Task: estimate the r²SCAN result for BaSrSnGe [Amm2].
Answer: density of states at the Fermi level with spin-orbit coupling 0.29 per eV per atom

Q: What does r²SCAN give for orthorhombic SnAuMgSc [Pmmm, orthorhombic]?
A: The density of states at the Fermi level with spin-orbit coupling is 0.38 per eV per atom.

Task: estimate the r²SCAN result for Y6Au5Zn [Cmmm].
Answer: density of states at the Fermi level with spin-orbit coupling 0.51 per eV per atom

Q: What does r²SCAN give for tetragonal AuNbTi2 [P4/mmm, tetragonal]?
A: The density of states at the Fermi level with spin-orbit coupling is 0.99 per eV per atom.

Task: estimate the r²SCAN result for tetragonal GaPt5Sc [P4/mmm, tetragonal].
Answer: density of states at the Fermi level with spin-orbit coupling 0.57 per eV per atom

Task: estimate the r²SCAN result for SrPdPuSe3 [Cmcm].
Answer: density of states at the Fermi level with spin-orbit coupling 0.25 per eV per atom

Task: estimate the r²SCAN result for orthorhombic BiTi3 [Cmcm, orthorhombic].
Answer: density of states at the Fermi level with spin-orbit coupling 0.88 per eV per atom

Q: What does r²SCAN give for HgCd2 [I4/mmm]?
A: The density of states at the Fermi level with spin-orbit coupling is 0.28 per eV per atom.

Q: What does r²SCAN give for Au2NbGa [P4/mmm]?
A: The density of states at the Fermi level with spin-orbit coupling is 0.45 per eV per atom.

Task: estimate the r²SCAN result for orthorhombic Pt10YCa [Pmmm, orthorhombic].
Answer: density of states at the Fermi level with spin-orbit coupling 0.66 per eV per atom and cohesive energy Ec including the spin-orbit interaction 5.45 eV per atom

Task: estimate the r²SCAN result for rhombohedral SnZnIrSr [R3m, rhombohedral].
Answer: density of states at the Fermi level with spin-orbit coupling 0.27 per eV per atom

Q: What does r2SCAN+rVV10 give for tetragonal Bi2SnIn [P4/mmm, tetragonal]?
A: The density of states at the Fermi level with spin-orbit coupling is 0.52 per eV per atom.

Task: estimate the r²SCAN result for cubic GaZnHfSc [F-43m, cubic].
Answer: density of states at the Fermi level with spin-orbit coupling 0.42 per eV per atom

Task: estimate the r²SCAN result for tetragonal Pd4MgLa2Sb3 [P-4m2, tetragonal].
Answer: density of states at the Fermi level with spin-orbit coupling 0.48 per eV per atom

Q: What does r2SCAN+rVV10 give for tetragonal InAu3Ba2Sb4 [P-4m2, tetragonal]?
A: The density of states at the Fermi level with spin-orbit coupling is 0.28 per eV per atom.

Task: estimate the r²SCAN result for trigonal Sn4Ti8ON3 [P-3m1, trigonal].
Answer: density of states at the Fermi level with spin-orbit coupling 0.77 per eV per atom